Simulation summary

In2K9Cs3As6 (space group Pm, #6) / DFT (PBE) / energy of mixing ΔE_mix (reference states: Cs6InAs3 and K6InAs3, both in space group P21/m) 12.60 meV/atom